Calculated properties

fcc Ir(100) with one adsorbed Ir atom per cell, 118 Å² surface cell by LAK + Boltzmann transport (remark: the same calculation in r2SCAN missed its lab check) → 1 − p, with p the Fuchs specularity parameter (0 for specular reflection) 0.490, resistivity size-effect coefficient per surface, Δρ × t, thick-film limit 3.68 μΩ cm nm, σd (diffuse scattering, per defect) 26.5 Å², defect contribution to resistivity times film thickness, relative to the clean surface and normalized to 1 defect/nm² 1.99 μΩ cm nm